Within HSE, interstitial H in amorphous InGaZnO4 of low density (5.53 g/cm³) (168-atom sample no. 2, Fermi level at the conduction band minimum, against ½H2) (remark: a learned potential made the glass; not checked against measurements; includes a lasting rearrangement of the glass) is found to have a most-stable-site formation energy (charge -1, OH plus two adjacent trapped electrons) of 0.15 eV.